## Se₅Sn₃Te₃Zr in P3m1, no. 156
DFT-LDA results
remark: doubtful: the average over energy may be far from the value at the Fermi level itself, and can even change the other way
average DOS within approximately ±0.4 eV of the Fermi level: 0.368 states/eV per atom

## MoSe₈Ta₂W in P3m1, no. 156, -3% isotropic strain within the (0001) plane
PBE+D3(BJ) results
average DOS within approximately ±0.4 eV of the Fermi level: 0.392 states/eV per atom
strain energy: 26.72 meV per atom
half-trace of the in-plane stress tensor (compression negative): -7.147 GPa

## C₂NbTa in P6̄, no. 174, +2.4% isotropic strain within the (0001) plane
DFT (PBEsol) results
remark: doubtful: the cell isn't fully relaxed
average DOS within approximately ±0.4 eV of the Fermi level: 0.590 states/eV per atom
strain energy: 16.97 meV per atom
half-trace of the in-plane stress tensor (compression negative): 8.630 GPa

## C₂HfTa in Cm, no. 8, lattice parameters set to HfZrC₂ values
DFT (PBEsol) results
average DOS within approximately ±0.4 eV of the Fermi level: 0.274 states/eV per atom

## nickel diselenide in Pa3̄, no. 205, +3% isotropic strain within the (111) plane
r2SCAN meta-GGA results
average DOS within approximately ±0.4 eV of the Fermi level: 0.631 states/eV per atom

## Tl2Pb2CuO6 in I4/mmm
vdW-DF-cx results
average DOS within approximately ±0.4 eV of the Fermi level: 0.095 states/eV per atom

## CSi₆ in R3m, no. 160, -2.25% [112̄0] uniaxial strain
r2SCAN meta-GGA results
average DOS within approximately ±0.4 eV of the Fermi level: 0.090 states/eV per atom

## CrTe2 in Pa-3
DFT-LDA results
average DOS within approximately ±0.4 eV of the Fermi level: 0.628 states/eV per atom
spin polarisation near the Fermi level: -18.61 %
largest atomic spin magnetic moment: 2.504 Bohr magnetons

## C₂GeSi₂Sn in P3m1, no. 156
DFT (PBEsol) results
average DOS within approximately ±0.4 eV of the Fermi level: 0.118 states/eV per atom

## MgNi₄S₆ in R3̄, no. 148, -1.5% [0001] uniaxial strain, lateral dimensions fixed
r2SCAN meta-GGA results
average DOS within approximately ±0.4 eV of the Fermi level: 0.571 states/eV per atom
strain energy: 2.114 meV per atom
stress along the uniaxial loading direction (positive for tension): -2.813 GPa

## Al₄MnNiRh₂ in Cmmm, no. 65
RPBE results
average DOS within approximately ±0.4 eV of the Fermi level: 0.446 states/eV per atom
spin polarisation near the Fermi level: -26.65 %
largest atomic spin magnetic moment: 1.246 Bohr magnetons

## C₄Ge₃Si₇ in R3m, no. 160, at 6 gigapascals
DFT-LDA results
average DOS within approximately ±0.4 eV of the Fermi level: 0.232 states/eV per atom